Calculated properties

1. a-Zr0.79Y0.21Ox: r2SCAN+rVV10 (remark: a learned potential made the glass) density 5.377 g/cc, E 129 GPa, mean cationic coordination number ⟨CN⟩ 6.47, mean nearest-neighbour bond distance 2.168 Å, formation energy -3.70 eV per atom
2. amorphous Al50Mg26Si24 oxide: r2SCAN (remark: a learned potential made the glass) calculated E_g including tail states 4.21 eV
3. a-S0.5Te0.45As0.05: r2SCAN (remark: a learned potential made the glass) DC dielectric constant 22.1
4. amorphous Si oxynitride with 23% N: r2SCAN+rVV10 (remark: a learned potential made the glass) density 2.485 g/cc, E 107 GPa, mean cationic coordination number ⟨CN⟩ 3.98, mean nearest-neighbour bond distance 1.657 Å, formation energy -2.43 eV per atom
5. amorphous Zr32Al29Hf25Si14 oxide: r2SCAN with HSE06's shift (remark: a learned potential made the glass) calculated band gap energy by the Tauc method 5.39 eV, refractive index at a wavelength of 633 nm 1.923
6. a-Zr-Hf-O (cation ratio Zr:Hf = 78:22): r2SCAN with HSE06's shift (remark: a learned potential made the glass) calculated band gap energy by the Tauc method 4.97 eV, refractive index at a wavelength of 633 nm 2.224
7. a-Si0.67Ba0.33Ox: r2SCAN+rVV10 (remark: a learned potential made the glass) density 3.705 g/cc, E 58.8 GPa, mean cationic coordination number ⟨CN⟩ 5.25, mean nearest-neighbour bond distance 2.212 Å, formation energy -3.13 eV per atom
8. a-In0.71Al0.22Zn0.07Ox: r2SCAN+rVV10 (remark: a learned potential made the glass) density 6.159 g/cc, E 116 GPa, mean cationic coordination number ⟨CN⟩ 5.33, mean nearest-neighbour bond distance 2.086 Å, formation energy -2.08 eV per atom
9. a-Ta0.11Te0.89Ox: r2SCAN with HSE06's shift (remark: a learned potential made the glass) calculated band gap energy by the Tauc method 3.62 eV, refractive index at a wavelength of 633 nm 2.200
10. amorphous Ta36Al35Hf29 oxide: r2SCAN with HSE06's shift (remark: a learned potential made the glass) calculated band gap energy by the Tauc method 4.96 eV, refractive index at a wavelength of 633 nm 1.964
11. amorphous As47Te37Se16: r2SCAN with HSE06's shift (remark: a learned potential made the glass) refractive index at a wavelength of 1550 nm 4.103
12. Zr0.34Ni0.28P0.25B0.13 amorphous alloy: r2SCAN (remark: a learned potential made the glass) density 6.367 g/cc, mean number of nearest neighbours 10.4, mean nearest-neighbour bond distance 2.669 Å, formation energy -0.801 eV per atom
13. a-La0.5Ba0.38Nb0.12Ox: r2SCAN with HSE06's shift (remark: a learned potential made the glass) calculated band gap energy by the Tauc method 4.43 eV, refractive index at a wavelength of 633 nm 1.987
14. a-In0.86Hf0.14Ox: r2SCAN with HSE06's shift (remark: a learned potential made the glass) refractive index at a wavelength of 633 nm 2.128
15. amorphous Ta57Hf36Si7 oxide: r2SCAN+rVV10 (remark: a learned potential made the glass) density 7.655 g/cc, E 104 GPa, mean cationic coordination number ⟨CN⟩ 5.75, mean nearest-neighbour bond distance 2.000 Å, formation energy -3.23 eV per atom
16. amorphous Si59B24Al17 oxide: r2SCAN with HSE06's shift (remark: a learned potential made the glass) calculated band gap energy by the Tauc method 7.38 eV, refractive index at a wavelength of 633 nm 1.476
17. a-Zn0.57Al0.32Sn0.11Ox: r2SCAN+rVV10 (remark: a learned potential made the glass) density 4.855 g/cc, E 102 GPa, mean cationic coordination number ⟨CN⟩ 4.40, mean nearest-neighbour bond distance 1.934 Å, formation energy -2.16 eV per atom
18. amorphous silicon magnesium zirconium oxynitride (Si0.66Mg0.19Zr0.15O1.503N0.205): r2SCAN (remark: a learned potential made the glass) DC dielectric constant 7.59
19. a-Sn0.5Zn0.3Zr0.2Ox: r2SCAN (remark: a learned potential made the glass) DC dielectric constant 16.4
20. a-Sn0.68Si0.22Mg0.1Ox: r2SCAN (remark: a learned potential made the glass) DC dielectric constant 11.4
21. amorphous Nb80Ti20 oxide: r2SCAN+rVV10 (remark: a learned potential made the glass) mean cationic coordination number ⟨CN⟩ 5.63, mean nearest-neighbour bond distance 1.955 Å, formation energy -2.92 eV per atom
22. a-Sn0.71W0.16Zn0.13Ox: r2SCAN with HSE06's shift (remark: a learned potential made the glass) calculated band gap energy by the Tauc method 2.97 eV, refractive index at a wavelength of 633 nm 2.077
23. a-Al0.52Mg0.25B0.23Ox: r2SCAN+rVV10 (remark: a learned potential made the glass) density 2.773 g/cc, E 109 GPa, mean cationic coordination number ⟨CN⟩ 4.25, mean nearest-neighbour bond distance 1.791 Å, formation energy -3.00 eV per atom
24. amorphous Ta58Si19Ti16Hf7 oxide: r2SCAN (remark: a learned potential made the glass) DC dielectric constant 15.3
25. amorphous silicon yttrium oxynitride (Si0.58Y0.42O1.01N0.52): r2SCAN (remark: a learned potential made the glass) formation energy -2.614 eV per atom
26. amorphous hafnium aluminum lanthanum oxynitride (Hf0.48Al0.26La0.26O1.468N0.181): r2SCAN+rVV10 (remark: a learned potential made the glass) density 7.154 g/cc, E 120 GPa, mean cationic coordination number ⟨CN⟩ 5.77, mean nearest-neighbour bond distance 2.170 Å, formation energy -3.37 eV per atom
27. a-Si0.56Mg0.38Al0.06Ox: r2SCAN (remark: a learned potential made the glass) DC dielectric constant 6.94
28. a-Al0.61Si0.39Ox: r2SCAN (remark: a learned potential made the glass) DC dielectric constant 6.29
29. a-Mg0.39Hf0.38Al0.23Ox: r2SCAN (remark: a learned potential made the glass) DC dielectric constant 14.0
30. amorphous Al48Si35La17 oxide: r2SCAN (remark: a learned potential made the glass) DC dielectric constant 8.87
31. a-S0.58As0.23Sb0.19: r2SCAN with HSE06's shift (remark: a learned potential made the glass) refractive index at a wavelength of 1550 nm 2.637
32. amorphous In55Zn35Al10 oxide: r2SCAN+rVV10 (remark: a learned potential made the glass) density 6.130 g/cc, E 99.3 GPa, mean cationic coordination number ⟨CN⟩ 4.95, mean nearest-neighbour bond distance 2.072 Å, formation energy -1.85 eV per atom